{"formula": "+2%-strained Pd(100) surface at 450 K under an incident Pd flux of 0.2 ML/s", "xc": "DFT-PBE", "intralayer diffusion barrier [eV]": 0.750}
{"formula": "−2%-strained Al(100) surface at 285 K under an incident Al flux of 0.5 ML/s", "xc": "VASP (PBE)", "intralayer diffusion barrier [eV]": 0.418, "Ea for step descent [eV]": 0.279, "log10 of the number of islands per cm²": 12.67, "relative exposed seed area (1 ML deposited) [%]": 2.66, "atoms embedded in the seed layer by exchange [%]": 0.0}
{"formula": "Cu/Rh(100) grown at 280 K with a flux of 0.001 ML s⁻¹", "xc": "DFT-PBE", "intralayer diffusion barrier [eV]": 0.592, "Ea for step descent [eV]": 0.484}